First-principles data

SevenNet-l3i5 (machine-learned potential) run on Ba1 Ca1 O6 Zr2 (space group Pmm2, No. 25) (remark: without LO-TO splitting) finished: highest optical phonon frequency at Γ = 769 1/cm